Calculated properties

tetragonal MnFe2Pt2Ni5 intermetallic (P4/mmm) by BEEF-vdW (remark: doubtful: it includes the strain energy of another functional's geometry) → E_form -0.05 eV per atom
monoclinic lead lanthanum niobium oxide Pb2LaNbO6 (C2/m) by DFT (PBEsol) → E_form -2.33 eV per atom
trigonal tin dibromide (P-3m1) by HSE06 hybrid DFT (remark: doubtful: it includes the strain energy of another functional's geometry) → E_form -0.82 eV per atom [experiment: SnBr2 (Pnma): formation enthalpy -61.4 kcal/mol (298 K)]
fluorite-type SrCl2 (Fm-3m) by rev-vdW-DF2 → E_form -2.71 eV per atom [experiment: formation enthalpy -828 kJ/mol (standard enthalpy, from Born-Haber cycle data)]
C28H14S2 (P-1) by DFT-LDA (remark: doubtful: it includes the strain energy of another functional's geometry) → E_form 0.05 eV per atom
orthorhombic SrZnGa2 intermetallic (Cmcm) by vdW-DF-C09 (remark: doubtful: it includes the strain energy of another functional's geometry) → E_form -0.41 eV per atom
hexagonal indium monobismuthide (P-6m2) by RPA@r2SCAN → E_form 0.08 eV per atom
ScNi2Cd (Fm-3m) by WC (remark: doubtful: it includes the strain energy of another functional's geometry) → E_form -0.31 eV per atom
hexagonal BaAu2 intermetallic (P6/mmm) by DFT (PBEsol) → E_form -0.69 eV per atom
D022 titanium trialuminide by r2SCAN meta-GGA → E_form -0.44 eV per atom [experiment: formation enthalpy -35 kcal/mol, or -0.379 eV/atom (298 K)]
monoclinic palladium nickel silicide Pd2NiSi4 (C2/m) by MACE-MPA-0 (machine-learned potential) → E_form -0.33 eV per atom
SrCu2GeSe4 (P3221) by HSE06 hybrid DFT (remark: doubtful: it includes the strain energy of another functional's geometry) → E_form -0.84 eV per atom
monoclinic sodium chromium hafnium telluride NaCrHfTe4 (Cm) by LAK (remark: doubtful: it includes the strain energy of another functional's geometry) → E_form -0.73 eV per atom
RhPtCu2Al2 (Fmm2) by r2SCAN meta-GGA → E_form -0.24 eV per atom
tetragonal vanadium palladium germanide VPd2Ge (I4/mmm) by DFT (PBEsol) (remark: not the ground state) → E_form -0.31 eV per atom
rhombohedral Co2Pt2Rh3 intermetallic (R3m) by DFT (PBEsol) → E_form 0.04 eV per atom
hexagonal Zn3S2Te (P6_3mc) by DFT-LDA (remark: doubtful: it includes the strain energy of another functional's geometry) → E_form -0.63 eV per atom
Zr3Ta5Si8 (Pm) by SCAN (remark: doubtful: it includes the strain energy of another functional's geometry) → E_form -0.57 eV per atom
rhombohedral Fe2Co2Pd3 intermetallic (R3m) by MACE-MPA-0 (machine-learned potential) → E_form 0.05 eV per atom
tetragonal ordered Ge0.875Si0.125 (P-4m2) by LAK → E_form 0.02 eV per atom
trigonal ordered Cd0.5Zn0.5S0.75Se0.25 (P3m1) by DFT (PBEsol) → E_form -0.66 eV per atom
tetragonal LaRuAuGa2 intermetallic (P4/nmm) by optPBE-vdW → E_form -0.54 eV per atom
Hf2O3 (C2/m) by SevenNet-0 (machine-learned potential) → E_form -2.92 eV per atom
tetragonal silver tin telluride Ag4SnTe4 (I-42m) by r2SCAN meta-GGA → E_form -0.03 eV per atom
orthorhombic magnesium lanthanum yttrium oxide Mg2La3YO8 (Amm2) by WC (remark: doubtful: it includes the strain energy of another functional's geometry) → E_form -3.39 eV per atom
orthorhombic gold copper aluminum telluride Au2CuAlTe4 (Aem2) by PET-OMat-S (machine-learned potential) → E_form -0.18 eV per atom
rhombohedral Ti2Co3Ga intermetallic (R-3m) by BEEF-vdW → E_form -0.32 eV per atom
trigonal Hg2MgSSe2 (P3m1) by r2SCAN meta-GGA (remark: doubtful) → E_form -0.52 eV per atom
rhombohedral ordered W0.5Mo0.5SSe (R3m) by rev-vdW-DF2 → E_form -0.82 eV per atom
monoclinic C5H5FIN (P2_1/m) by DFT-LDA (remark: doubtful: it includes the strain energy of another functional's geometry) → E_form -0.31 eV per atom
HgZn5Se4Te2 (P31m) by DFT (PBEsol) → E_form -0.49 eV per atom
trigonal tin vanadium sulfide SnVS4 (P-3m1) by DFT-LDA → E_form -0.67 eV per atom